First-principles data

Q: What does GGA-PBEsol give for ordered Ba0.5Sr0.5C2 [Cm] (1:1 superlattice)?
A: The maximum zone-centre vibrational frequency of the computational cell is 1865 cm⁻¹.